First-principles data

[HSE06] anatase titanium(IV) oxide [I4_1/amd], aluminum–nitrogen defect pair (AlTi–NO), charge +1, spin 1/2, about Cs symmetry, nucleus: Ti with 5 O at 1.87 to 2.02 Å and 1 N at 1.95 Å, 1.95 Å from the atom with the most spin: isotropic ⁴⁷Ti hyperfine coupling a = 4.83 MHz, axial ⁴⁷Ti hyperfine coupling b (A∥ = a + 2b) = 0.67 MHz, quadrupole coupling eQVzz/h of ⁴⁷Ti = 32.2 MHz, field-gradient asymmetry η = 0.68, net spin on the atom (in its Voronoi cell) = 0.005 electrons, net s spin on the atom (in its PAW sphere) = -0.001 electrons